HISS gives a neutral missing Li atom in ordered Cs0.6Li0.4Br (Imm2, orthorhombic) (30-atom supercell) a calculated largest eigenvalue gap in the neighborhood of the Fermi level of 3.485 eV, a calculated E_LUMO − E_HOMO of 1.958 eV, a M_tot per cell of 1 Bohr magnetons and a maximum local spin moment of 0.415 Bohr magnetons.
PBEsol+DMFT gives a Ge dopant on an Al site in YMnAlS4 (Imma, orthorhombic) (substituted fraction x = 1/4) (remark: not the ground state) a maximum PM-phase persistent d-shell moment of 4.763 Bohr magnetons and a highest instantaneous on-site magnetic moment of the d electrons of 4.788 Bohr magnetons.
MS0 predicts that a Sn dopant on a vanadium site (site 6 of 6) in MgV2O4 (P3m1, trigonal) (substituted fraction x = 1/12) (remark: doubtful: the cell isn't fully relaxed) has a ΔE_sub of 3.60 eV.
DFT-r2SCAN gives K4AuCuAs2 (C2/m, monoclinic) a hole effective mass mh* harmonically averaged over directions of 1.710 m_e, a GH of 12.02 GPa, a VRH Young's modulus of 30.99 GPa, a Poisson's ratio (Voigt–Reuss–Hill average) of 0.289, a longitudinal sound velocity vl (polycrystalline) of 3.126 km/s and a speed of sound (shear waves, polycrystal) of 1.704 km/s.
DFT-r2SCAN gives La3Ir2PtSn3(10-10) (P-62m, hexagonal) (d_slab = 6.5 Å) a surface energy per unit area of 1.10 J/m².
DFT-PBEsol gives YCo3O6 (C2/m, monoclinic) a calculated largest eigenvalue gap in the neighborhood of the Fermi level of 0.985 eV and a calculated E_LUMO − E_HOMO of 0.985 eV.
DFT-r2SCAN gives TaCoAl2(110) (P4/mmm, tetragonal) (d_slab = 6.0 Å) an average nearest-neighbor distance of 2.530 Å, an extent of the slab's atomic coordinates along the surface normal of 4.074 Å and a shortest interatomic distance of 2.425 Å.
DFT (LDA) predicts that a Cd dopant on a Li site (3-fold site) in Li2TiTeO6 (R3, rhombohedral) (substituted fraction x = 1/8) (remark: doubtful: it includes the strain energy of another functional's geometry) has a ΔE_sub of 3.21 eV.
rVV10 predicts that a S dopant on a Cl site (site 2 of 3) in La2H2Cl3I (P3m1, trigonal) (substituted fraction x = 1/12) has a ΔE_sub of 2.96 eV.
DFT-PBEsol predicts that Al substituting for Zn in ZnBi2MnO6 (R3) (1 in 4) has a calculated E_LUMO − E_HOMO of 0.144 eV.
MS-PBEl gives Ga3NAsSb(010) (Imm2, orthorhombic) (d_slab = 5.9 Å) (remark: doubtful: it includes the strain energy of another functional's geometry) a surface energy per unit area of 0.41 J/m².
DFT-HSE06 predicts that Al3B2P4As(010) (Cm, monoclinic) (d_slab = 5.3 Å) has a conduction band minimum below the vacuum level of 5.13 eV.